Compound; Space group; System; Theory; Result
ReVSe4; P-6m2; under 1.5 GPa; rev-vdW-DF2; "average DOS within approximately ±0.2 eV of the Fermi level 0.902 states/eV per atom; spin polarization near the Fermi level 8.05 %; largest on-site spin moment 0.259 Bohr magnetons"
CoCuIn; P63/mmc; -; GGA-PBEsol; "average DOS within approximately ±0.2 eV of the Fermi level 0.691 states/eV per atom; spin polarization near the Fermi level -42.47 %; largest on-site spin moment 1.152 Bohr magnetons"
Zr5C2N3; R-3m; -; GGA-PBEsol; average DOS within approximately ±0.2 eV of the Fermi level 0.254 states/eV per atom
Cd2SnSe3; I4/mmm; -; GGA-PBE; average DOS within approximately ±0.2 eV of the Fermi level 0.192 states/eV per atom
IrRu; R-3m; under +3.6% shear between [0001] and [1-100]; GGA-PBEsol; "average DOS within approximately ±0.2 eV of the Fermi level 0.899 states/eV per atom; average band velocity magnitude at E_F 6.991 10⁵ m/s; strain energy 12.59 meV/atom; shear stress component 8.051 GPa"
TaNbS2Se2; P-6m2; -; GGA-PBEsol; average DOS within approximately ±0.2 eV of the Fermi level 0.847 states/eV per atom
Cd; Fm-3m; -; GGA-PBEsol; "average DOS within approximately ±0.2 eV of the Fermi level 0.375 states/eV per atom; elastic stiffness c11 89.48 GPa; elastic stiffness c12 47.90 GPa; elastic stiffness c44 -2.19 GPa"
FeCdO2; P4/mmm; -; DFT-LDA; "average DOS within approximately ±0.2 eV of the Fermi level 0.551 states/eV per atom; average band velocity magnitude at E_F 3.515 10⁵ m/s; spin polarization near the Fermi level -61.55 %; largest on-site spin moment 2.680 Bohr magnetons"